Computed values

- PbBrI in C2/m: rVV10 (remark: without LO-TO splitting) ω_max(Γ) 116 cm-1
- Cs2CuInCl6 in Fm-3m, no. 225: r²SCAN (remark: without LO-TO splitting) ω_max(Γ) 255 cm-1
- ZrNbSb in I4/mmm, no. 139, (100) biaxial strain, ε_∥ = +2%, ε_⊥ = 0: GGA-PBEsol (remark: without LO-TO splitting) ω_max(Γ) 229 cm-1
- cubic diamond (carbon), strained +3.38% in shear between [001] and [110]: N12 (remark: without LO-TO splitting) ω_max(Γ) 1335 cm-1; vs observed: unstrained C (diamond, Fd-3m): highest zone-centre phonon 1332 cm⁻¹ (single crystal, T2g, Raman)
- Ag6S2Se in I4/mmm: PET-OMat-S (machine-learned potential) (remark: without LO-TO splitting) ω_max(Γ) 203 cm-1
- ordered W0.5Mo0.5S1.75Se0.25 in P3m1, no. 156: rVV10 (remark: without LO-TO splitting) ω_max(Γ) 442 cm-1
- Ag2PbTiS2Se2 in C2, no. 5: GGA-PBEsol (remark: without LO-TO splitting) ω_max(Γ) 396 cm-1
- CuAgB2S2Se2 in C2, no. 5, biaxially strained by +1.6% in the (010) plane: r²SCAN (remark: without LO-TO splitting) ω_max(Γ) 641 cm-1
- ordered Pb2CdSe1.5Te1.5 in Cm, no. 8: GGA-PBEsol (remark: without LO-TO splitting) ω_max(Γ) 138 cm-1
- SrCaPtAu in F-43m, no. 216: GGA-PBEsol (remark: without LO-TO splitting) ω_max(Γ) 181 cm-1
- VMoSb4 in Cm, no. 8: GGA-PBEsol (remark: without LO-TO splitting) ω_max(Γ) 279 cm-1
- SrCuSn3 in I4mm, no. 107: GGA-PBEsol (remark: without LO-TO splitting) ω_max(Γ) 195 cm-1